Computed values

At the DFT-PBEsol level, NaLiWO4 (R3) (remark: doubtful: the cell isn't fully relaxed) shows a static dielectric constant of 5.
According to WC, Cd substituting for Ga (site 7 of 7) in Ti5Ga11 (P4mm) (9.09% Cd) has a density of states within about 0.4 eV of the Fermi level of 0.440 states/eV per atom.